Calculated properties

We ran MS1 on the Ge_P defect (site 1 of 2) in monoclinic Al₂NP in Cm (1 of 8 replaced) (remark: doubtful) and found that its total spin magnetic moment of the cell is 0.411 μB and its highest spin magnetic moment among all atomic sites is 0.109 μB.